{"compound": "Al4GaP7N12", "space_group": "P3m1", "method": "r2SCAN", "near-Fermi-level density of states (DOS, window half-width ≈ 0.4 eV) [states/eV per atom]": 0.151}
{"compound": "HfTiTaN3", "space_group": "P-3m1", "system": "ordered P-3m1 structure with 0% unlike-atom pairs", "method": "LDA", "near-Fermi-level density of states (DOS, window half-width ≈ 0.4 eV) [states/eV per atom]": 0.376, "energy difference ΔE with respect to the P3m1 ordered configuration [meV per atom]": 17.58}
{"compound": "AlPN2", "space_group": "P3m1", "method": "r2SCAN+D3(BJ)", "near-Fermi-level density of states (DOS, window half-width ≈ 0.4 eV) [states/eV per atom]": 0.145}
{"compound": "CuGe2Sn3O6", "space_group": "P4mm", "method": "rev-vdW-DF2", "remark": "doubtful", "near-Fermi-level density of states (DOS, window half-width ≈ 0.4 eV) [states/eV per atom]": 0.138, "spin polarization ratio near the Fermi energy [%]": -3.79}
{"compound": "ordered W0.5Mo0.5N", "space_group": "Imm2", "system": "-2.4% [010] uniaxial strain", "method": "PBE", "near-Fermi-level density of states (DOS, window half-width ≈ 0.4 eV) [states/eV per atom]": 0.541, "E(ε) − E(0) [meV per atom]": 10.72, "uniaxial stress (tension positive) [GPa]": -14.05}
{"compound": "HfZrMoN3", "space_group": "P3m1", "system": "+2.4% (0001) biaxial strain", "method": "PBE", "near-Fermi-level density of states (DOS, window half-width ≈ 0.4 eV) [states/eV per atom]": 0.453, "E(ε) − E(0) [meV per atom]": 19.18, "⟨σ∥⟩ (tension positive) [GPa]": 11.19}
{"compound": "VO", "space_group": "I4/mmm", "system": "+5.4% shear strain between [110] and [001]", "method": "PBE", "near-Fermi-level density of states (DOS, window half-width ≈ 0.4 eV) [states/eV per atom]": 0.530, "maximum site-projected spin moment [μB]": 2.002, "E(ε) − E(0) [meV per atom]": -0.832, "shear stress [GPa]": -0.414}
{"compound": "Ti4GeSi7", "space_group": "C2", "system": "+1.2% shear strain between [001] and [010]", "method": "PBEsol", "near-Fermi-level density of states (DOS, window half-width ≈ 0.4 eV) [states/eV per atom]": 0.365}
{"compound": "Zr4Cr2C3N3", "space_group": "P4mm", "system": "spins ferromagnetic", "method": "LDA", "remark": "doubtful: the run may have ended in a false, metastable or unconverged electronic or spin state", "near-Fermi-level density of states (DOS, window half-width ≈ 0.4 eV) [states/eV per atom]": 0.745, "maximum site-projected spin moment [μB]": 0.000}
{"compound": "Nb8CN7", "space_group": "P-3m1", "method": "r2SCAN", "near-Fermi-level density of states (DOS, window half-width ≈ 0.4 eV) [states/eV per atom]": 0.254}
{"compound": "Li2MnTa3O8", "space_group": "R3m", "method": "PBEsol", "near-Fermi-level density of states (DOS, window half-width ≈ 0.4 eV) [states/eV per atom]": 0.289, "spin polarization ratio near the Fermi energy [%]": 5.49, "maximum site-projected spin moment [μB]": 4.123}
{"compound": "SnTiSe3Te", "space_group": "P21/m", "method": "LDA", "near-Fermi-level density of states (DOS, window half-width ≈ 0.4 eV) [states/eV per atom]": 0.455}
{"compound": "TiAl", "space_group": "Pnma", "method": "PW91", "near-Fermi-level density of states (DOS, window half-width ≈ 0.4 eV) [states/eV per atom]": 0.732}
{"compound": "Mg14SiPb", "space_group": "Amm2", "method": "PBE", "near-Fermi-level density of states (DOS, window half-width ≈ 0.4 eV) [states/eV per atom]": 0.414}
{"compound": "La3Pt2", "space_group": "R-3", "method": "LAK", "near-Fermi-level density of states (DOS, window half-width ≈ 0.4 eV) [states/eV per atom]": 0.892}
{"compound": "Pb3Ta3C4Ge2", "space_group": "P3m1", "system": "on the lattice of Sn3Ta3C4Ge2", "method": "rev-vdW-DF2", "near-Fermi-level density of states (DOS, window half-width ≈ 0.4 eV) [states/eV per atom]": 0.445}
{"compound": "WTi2VO8", "space_group": "Pmmm", "system": "-1.5% [100] uniaxial strain", "method": "WC", "near-Fermi-level density of states (DOS, window half-width ≈ 0.4 eV) [states/eV per atom]": 0.482, "spin polarization ratio near the Fermi energy [%]": 47.21, "maximum site-projected spin moment [μB]": 1.124}
{"compound": "NbSiC2", "space_group": "Pm", "method": "PW91", "near-Fermi-level density of states (DOS, window half-width ≈ 0.4 eV) [states/eV per atom]": 0.322}
{"compound": "MnFePtPd", "space_group": "Pmmm", "system": "at 2.5 GPa", "method": "PBE", "near-Fermi-level density of states (DOS, window half-width ≈ 0.4 eV) [states/eV per atom]": 0.791, "maximum site-projected spin moment [μB]": 3.408}
{"compound": "Si7C9", "space_group": "Pmm2", "system": "at 1.5 GPa", "method": "LDA", "near-Fermi-level density of states (DOS, window half-width ≈ 0.4 eV) [states/eV per atom]": 0.062}
{"compound": "Ga5AlN5P", "space_group": "P3m1", "method": "revPBE+D3(BJ)", "near-Fermi-level density of states (DOS, window half-width ≈ 0.4 eV) [states/eV per atom]": 0.045}
{"compound": "Sn2SiGe3", "space_group": "Cm", "method": "LDA", "near-Fermi-level density of states (DOS, window half-width ≈ 0.4 eV) [states/eV per atom]": 0.107}
{"compound": "PdPtGeSi", "space_group": "Pm", "system": "-2.4% uniaxial strain along [001]", "method": "PBE", "near-Fermi-level density of states (DOS, window half-width ≈ 0.4 eV) [states/eV per atom]": 0.278, "E(ε) − E(0) [meV per atom]": 4.563, "uniaxial stress (tension positive) [GPa]": -3.832}
{"compound": "Ti3WSi8", "space_group": "Amm2", "method": "PBE", "near-Fermi-level density of states (DOS, window half-width ≈ 0.4 eV) [states/eV per atom]": 0.425}